formula; system; functional; remark; total energy difference with respect to the monoclinic polymorph [meV per formula unit]
antipolar o-HfO2 (Pbca) with 9.38% of cation sites occupied by Ga and 9.38% by P; σ = 0, single SQS configuration, Hf26Ga3P3O64; r2SCAN meta-GGA; not checked against measurements; 180.1